DFT results

compound, case, functional, remark, shortest bond from adsorbate O to surface La [Å], "shortest hydrogen bond (O-H···F, from the adsorbate's H to the acceptor) [Å]", largest change in O-H bond length on adsorption [Å]
"H2O adsorbed on fluorinated hexagonal La2O3(0001), with 15.0 F per nm²", 0.83 intact molecules per nm², r2SCAN+rVV10, "one of several forms of this termination; the surface is metastable, as it has a lower form; a bond of the surface opens", 2.60, 1.78, 0.012